Simulation summary

Within HSEsol, MgBeSi2As4 in #82 (remark: doubtful: it includes the strain energy of another functional's geometry) is found to have an energy of mixing from MgSiAs2 and BeSiAs2 in the I-42d structure of 48.71 meV/atom.